Calculations on ScCl2* + H* -> ScCl* + HCl* on Al/Sc-terminated Al3Sc (111) with rev-vdW-DF2 (remark: this method missed its lab check; only an estimate, as no saddle converged) yield an activation barrier from the separately adsorbed reactants of 2.83 eV.
With optB88-vdW//rev-vdW-DF2, we obtain for the reaction MoH2Cp2* + H* → MoH2(Cp)* + CpH* on Mo(321) (remark: the same calculation in rev-vdW-DF2 missed its lab check; only an estimate, as no saddle converged) an activation barrier from the separately adsorbed reactants of 1.72 eV.